First-principles data

Calculations on trimethylindium adsorbed on a full inhibitor layer of (dimethylamino)trimethylsilane (bound by SiMe3(NMe2) + H* → SiC3H9* + C2H7N; 2.5 per nm²) on OH-terminated amorphous HfO2 (6.7 OH nm⁻²) (1.19 nm² cell) with HSE06-D3(BJ)//r2SCAN+rVV10 (remark: not checked against measurements; one patch of a glass that a learned potential made) yield a molecular adsorption energy (negative if bound) of -0.83 eV.
Calculations on the reaction C5H13O3Si* + H2O → C5H14O3Si + OH* at a full inhibitor layer of trimethoxy(propyl)silane (bound by Si(nPr)(OMe)3 + H* → SiC5H13O2* + CH4O; 1.8 per nm²) on TiN(111) with θ(O) = 1 at the next N sites and θ(H) = 1/3 on top of the O (1.62 nm² cell, gas at 10 Pa) with transition-state theory on optB88-vdW//r2SCAN+rVV10 (remark: r2SCAN+rVV10 missed its lab check on layers' densities and losses; a higher saddle may lie on the way) yield an Arrhenius activation energy of the reaction from the adsorbed state at 250 °C of 2.48 eV, a log10[k(250 °C)/s⁻¹] for the adsorbed precursor state reacting of -11.6, a log10 of the back-reaction rate constant in s⁻¹ at 250 °C of -9.4 and a log10 γ (γ = reaction probability per collision) at 250 °C of -21.2.